First-principles data

HSE06+rVV10 on r2SCAN+rVV10 geometries gives one Bi atom on defect-free freestanding single-layer GaS (adsorption site, 64-atom periodic sheet) a highest filled level relative to the vacuum (on the atom's side) of -5.58 eV and a lowest empty level relative to the vacuum (on the atom's side) of -3.63 eV. r2SCAN+rVV10 predicts that one Mo atom on free-standing monolayer InSe with one Se vacancy in the upper face (where it lands from above, in a periodic sheet of 63 atoms) has a highest filled level relative to the vacuum (on the atom's side) of -5.50 eV and a lowest empty level relative to the vacuum (on the atom's side) of -4.49 eV. r2SCAN+rVV10 gives one Ti atom on free-standing pristine monolayer h-BN, at 4% biaxial tension (adsorption site, 72-atom periodic sheet) a highest filled level relative to the vacuum (on the atom's side) of -3.35 eV and a lowest empty level relative to the vacuum (on the atom's side) of -1.98 eV. r2SCAN+rVV10 gives free-standing monolayer 1H-MoSe2 with O in place of one Se of the upper face (periodic boundary conditions, 81-atom sheet) a highest filled level relative to the vacuum (upper face) of -5.63 eV and a lowest empty level relative to the vacuum (upper face) of -4.09 eV. r2SCAN+rVV10 predicts that single Al atom on free-standing monolayer 1H-WS₂ with a V_WS6 vacancy complex (one W and its six S neighbours missing) (adsorption site, 74-atom periodic sheet) has a highest filled level relative to the vacuum (on the atom's side) of -5.76 eV and a lowest empty level relative to the vacuum (on the atom's side) of -5.43 eV. r2SCAN+rVV10 predicts that single Co atom on unsupported 1H-phase MoTe₂ monolayer with one Mo atom removed (adsorption site, 62-atom periodic sheet) has a highest filled level relative to the vacuum (on the atom's side) of -4.72 eV and a lowest empty level relative to the vacuum (on the atom's side) of -4.38 eV. HSE06+rVV10 on r2SCAN+rVV10 geometries gives one Cr atom on free-standing monolayer 1H-MoS2 with O in place of both S atoms of one column (where it lands, in a periodic sheet of 81 atoms) a highest filled level relative to the vacuum (on the atom's side) of -5.44 eV and a lowest empty level relative to the vacuum (on the atom's side) of -4.01 eV. HSE06+rVV10 on r2SCAN+rVV10 geometries gives isolated Al atom on defective free-standing ML GaS (one V_S, upper face) (adsorbed from above, 63-atom sheet supercell) a highest filled level relative to the vacuum (on the atom's side) of -5.18 eV and a lowest empty level relative to the vacuum (on the atom's side) of -4.30 eV. HSE06+rVV10 on r2SCAN+rVV10 geometries predicts that isolated Ru atom on defective free-standing ML GaS (one V_S, upper face) (adsorbed from above, 63-atom sheet supercell) has a highest filled level relative to the vacuum (on the atom's side) of -6.33 eV and a lowest empty level relative to the vacuum (on the atom's side) of -3.96 eV. r2SCAN+rVV10 gives 1H-WS₂ monolayer, free-standing, with one top-side S point vacancy and one Zr atom (adsorbed from above, 80-atom sheet supercell) a highest filled level relative to the vacuum (on the atom's side) of -5.29 eV and a lowest empty level relative to the vacuum (on the atom's side) of -3.63 eV. HSE06+rVV10 on r2SCAN+rVV10 geometries gives Cu adatom on free-standing single-layer hexagonal BN with an SW defect (adsorbed from above, 72-atom sheet supercell) (remark: the atom heals the defect) a highest filled level relative to the vacuum (on the atom's side) of -4.20 eV and a lowest empty level relative to the vacuum (on the atom's side) of -2.70 eV. HSE06+rVV10 on r2SCAN+rVV10 geometries gives one Ru atom on free-standing monolayer 1T-SnS2 with two S vacancies, one in each face and as close as they can be (where it lands, in a periodic sheet of 46 atoms) a highest filled level relative to the vacuum (on the atom's side) of -6.35 eV and a lowest empty level relative to the vacuum (on the atom's side) of -5.18 eV. r2SCAN+rVV10 predicts that one Ta atom on free-standing monolayer 1T-HfSe2 with two Se vacancies, one in each face and as close as they can be (where it lands, in a periodic sheet of 46 atoms) (remark: the spin state depends on the k-mesh) has a highest filled level relative to the vacuum (on the atom's side) of -4.78 eV and a lowest empty level relative to the vacuum (on the atom's side) of -4.62 eV. r2SCAN+rVV10 gives one Ti atom on free-standing monolayer GaS with one S vacancy in the upper face (where it lands from above, in a periodic sheet of 63 atoms) a highest filled level relative to the vacuum (on the atom's side) of -5.11 eV and a lowest empty level relative to the vacuum (on the atom's side) of -3.98 eV. r2SCAN+rVV10 gives single Ta atom on free-standing ML h-BN with an N-rich 5-7 tilt grain boundary (N-N bonds, misorientation 21.8°) (adsorbed from above, 96-atom sheet supercell) (remark: the cell has a second, opposite boundary) a highest filled level relative to the vacuum (on the atom's side) of -3.88 eV and a lowest empty level relative to the vacuum (on the atom's side) of -2.47 eV. r2SCAN+rVV10 predicts that one Pd atom on free-standing monolayer 1H-WSe2 with a vacancy of one W and three of its Se neighbours (cut from the upper face) (where it lands from above, in a periodic sheet of 77 atoms) has a highest filled level relative to the vacuum (on the atom's side) of -5.18 eV and a lowest empty level relative to the vacuum (on the atom's side) of -4.71 eV. r2SCAN+rVV10 predicts that Ga single atom + V_S(top) + V_S(bottom), same column, in free-standing 1H-MoS₂ monolayer (adsorption site, 79-atom periodic sheet) has a highest filled level relative to the vacuum (on the atom's side) of -5.29 eV and a lowest empty level relative to the vacuum (on the atom's side) of -4.73 eV. r2SCAN+rVV10 predicts that a single Mg atom on freestanding monolayer h-BN with a single B vacancy whose 3 rim atoms are exchanged for O (adsorption site, 71-atom periodic sheet) has a highest filled level relative to the vacuum (on the atom's side) of -4.51 eV and a lowest empty level relative to the vacuum (on the atom's side) of -1.31 eV. r2SCAN+rVV10 gives one Al atom on a free-standing pristine MoS₂ monolayer with the trigonal prismatic 1H structure (adsorption site, 81-atom periodic sheet) (remark: the spin state depends on the k-mesh) a highest filled level relative to the vacuum (on the atom's side) of -4.29 eV and a lowest empty level relative to the vacuum (on the atom's side) of -4.21 eV. HSE06+rVV10 on r2SCAN+rVV10 geometries gives single W atom on unsupported 1H-phase MoTe₂ monolayer with one Mo atom removed (adsorption site, 62-atom periodic sheet) a highest filled level relative to the vacuum (on the atom's side) of -4.95 eV and a lowest empty level relative to the vacuum (on the atom's side) of -4.14 eV. HSE06+rVV10 on r2SCAN+rVV10 geometries gives one W atom on free-standing pristine monolayer h-BN, at 2% biaxial tension (adsorption site, 72-atom periodic sheet) a highest filled level relative to the vacuum (on the atom's side) of -4.31 eV and a lowest empty level relative to the vacuum (on the atom's side) of -2.30 eV. r2SCAN+rVV10 gives Cu single atom + V_Se(top) + V_Se(bottom), same column, in free-standing 1H-MoSe₂ monolayer (adsorption site, 79-atom periodic sheet) a highest filled level relative to the vacuum (on the atom's side) of -4.82 eV and a lowest empty level relative to the vacuum (on the atom's side) of -4.26 eV. r2SCAN+rVV10 predicts that single W atom on freestanding monolayer 1H-MoSe₂ with an O_Se substitutional defect in the upper face (adsorbed from above, 81-atom sheet supercell) has a highest filled level relative to the vacuum (on the atom's side) of -4.67 eV and a lowest empty level relative to the vacuum (on the atom's side) of -4.13 eV. HSE06+rVV10 on r2SCAN+rVV10 geometries gives 1H-WSe₂ monolayer, free-standing, with two side-by-side Se vacancies in the upper Se plane and one Zn atom (adsorbed from above, 79-atom sheet supercell) a highest filled level relative to the vacuum (on the atom's side) of -5.05 eV and a lowest empty level relative to the vacuum (on the atom's side) of -4.17 eV. r2SCAN+rVV10 gives single Ni adatom on a free-standing pristine 1T-ZrS₂ monolayer (adsorption site, 48-atom periodic sheet) a highest filled level relative to the vacuum (on the atom's side) of -6.20 eV and a lowest empty level relative to the vacuum (on the atom's side) of -5.17 eV. HSE06+rVV10 on r2SCAN+rVV10 geometries gives Sr single atom + V_S(top) + V_S(bottom), same column, in free-standing 1H-MoS₂ monolayer (adsorption site, 79-atom periodic sheet) a highest filled level relative to the vacuum (on the atom's side) of -4.81 eV and a lowest empty level relative to the vacuum (on the atom's side) of -3.58 eV. r2SCAN+rVV10 gives Au single atom + V_Se(top) + V_Se(bottom), same column, in free-standing 1H-MoSe₂ monolayer (adsorption site, 79-atom periodic sheet) a highest filled level relative to the vacuum (on the atom's side) of -4.79 eV and a lowest empty level relative to the vacuum (on the atom's side) of -4.18 eV. r2SCAN+rVV10 gives Ni single atom + V_S(top) + V_S(bottom), same column, in free-standing 1H-WS₂ monolayer (adsorption site, 79-atom periodic sheet) a highest filled level relative to the vacuum (on the atom's side) of -5.68 eV and a lowest empty level relative to the vacuum (on the atom's side) of -4.29 eV. HSE06+rVV10 on r2SCAN+rVV10 geometries predicts that one Sb atom on free-standing monolayer 1T-PtSe2 with two Se vacancies, one in each face and as close as they can be (where it lands, in a periodic sheet of 46 atoms) has a highest filled level relative to the vacuum (on the atom's side) of -5.83 eV and a lowest empty level relative to the vacuum (on the atom's side) of -5.29 eV. HSE06+rVV10 on r2SCAN+rVV10 geometries predicts that one Pd atom on free-standing monolayer h-BN with a four-atom hole (one B and its three neighbours) (where it lands, in a periodic sheet of 68 atoms) has a highest filled level relative to the vacuum (on the atom's side) of -5.33 eV and a lowest empty level relative to the vacuum (on the atom's side) of -1.84 eV. HSE06+rVV10 on r2SCAN+rVV10 geometries gives one Sc atom on free-standing monolayer h-BN with a six-atom hole (one ring) whose 6 rim atoms each carry one H (adsorption site, 72-atom periodic sheet) a highest filled level relative to the vacuum (on the atom's side) of -3.67 eV and a lowest empty level relative to the vacuum (on the atom's side) of -1.95 eV. HSE06+rVV10 on r2SCAN+rVV10 geometries gives single W atom on freestanding monolayer 1H-MoS₂ with an O_S substitutional defect in the upper face (adsorbed from above, 81-atom sheet supercell) a highest filled level relative to the vacuum (on the atom's side) of -5.26 eV and a lowest empty level relative to the vacuum (on the atom's side) of -4.24 eV.